Computed values

Compound & Case & Functional & Remark & Quadrupole coupling C_Q of ⁶⁷Zn [MHz] \\
\hline
amorphous In-Zn oxide (In:Zn = 1:3) & Zn atom (bonded to 4 O; 3.49 Å from the defect) at an O vacancy holding two H (charge 0; as two H on metals; the missing O was bonded to 3 In and 1 Zn; nearest metals In at 1.7 Å, Zn at 2.3 Å, In at 2.4 Å, In at 2.7 Å and In at 3.6 Å) & LAK on r2SCAN geometries & such values missed their lab check; a learned potential made the glass & 26.1 \\
amorphous gallium zinc oxide with an atomic Ga:Zn ratio of 1:2 & Zn atom (bonded to 4 O; 2.44 Å from the defect) at interstitial H (charge -1; as a hydroxyl; nearest metals Ga at 2.4 Å, Zn at 2.4 Å, Zn at 2.5 Å, Zn at 2.6 Å and Zn at 2.7 Å) & LAK on r2SCAN geometries & such values missed their lab check; a learned potential made the glass; metals trap two of the electrons, and in HSE06 such forms are almost never as stable as charge +1 & 31.1 \\
amorphous gallium zinc oxide with an atomic Ga:Zn ratio of 1:1 & Zn atom (bonded to 4 O at 1.90 to 2.04 Å) (the higher in coupling of 2 such), quenched structure 8, no defects & r2SCAN with semicore states & such values missed their lab check; a learned potential made the glass; the sign means little, as η is near 1 & 22.0 \\
amorphous gallium zinc oxide with an atomic Ga:Zn ratio of 1:5 & Zn atom (bonded to 4 O; 3.96 Å from the defect) at an O vacancy holding two H (charge 0; as two H on metals; the missing O was bonded to 4 Zn; nearest metals Zn at 1.6 Å, Zn at 2.1 Å, Zn at 2.1 Å, Zn at 2.7 Å and Zn at 3.5 Å) & HSE06 on r2SCAN geometries & such values missed their lab check; a learned potential made the glass; includes a lasting rearrangement of the glass & 24.5 \\
amorphous indium gallium zinc oxide with an atomic ratio of In:Ga:Zn = 2:1:3 & Zn atom (bonded to 4 O at 1.93 to 2.16 Å) (the lower in coupling of 2 such), quenched structure 6, no defects & r2SCAN with semicore states & such values missed their lab check; a learned potential made the glass & -19.9 \\
amorphous indium gallium zinc oxide with an atomic ratio of In:Ga:Zn = 1:3:6 & Zn atom (bonded to 4 O at 1.88 to 2.04 Å), quenched structure 5, no defects & LAK on r2SCAN geometries & such values missed their lab check; a learned potential made the glass & -20.9 \\
amorphous indium zinc oxide with an atomic In:Zn ratio of 1:2 & Zn atom (bonded to 4 O; 3.86 Å from the defect) at an O vacancy (charge +2; the missing O was bonded to 1 In and 3 Zn; nearest metals Zn at 1.9 Å, Zn at 2.3 Å, In at 2.3 Å, Zn at 2.6 Å and Zn at 2.9 Å) & LAK on r2SCAN geometries & such values missed their lab check; a learned potential made the glass & 22.0 \\
amorphous In-Zn oxide (In:Zn = 1:5) & Zn atom (bonded to 4 O; 2.72 Å from the defect) at interstitial H (charge +1; as a hydroxyl; nearest metals Zn at 2.3 Å, Zn at 2.3 Å, Zn at 2.6 Å, Zn at 2.6 Å and Zn at 2.7 Å) & HSE06 on r2SCAN geometries & such values missed their lab check; a learned potential made the glass & 19.4 \\
amorphous indium zinc oxide with an atomic In:Zn ratio of 2:1 & Zn atom (bonded to 4 O; 3.00 Å from the defect) at an O vacancy holding one H (charge -1; as H on metal; the missing O was bonded to 3 In; nearest metals In at 1.9 Å, In at 2.0 Å, In at 2.7 Å, Zn at 3.0 Å and Zn at 3.1 Å) & HSE06 on r2SCAN geometries & such values missed their lab check; a learned potential made the glass; it may ionize in a larger cell; metals trap two of the electrons, and in HSE06 such forms are almost never as stable as charge +1 & -18.2 \\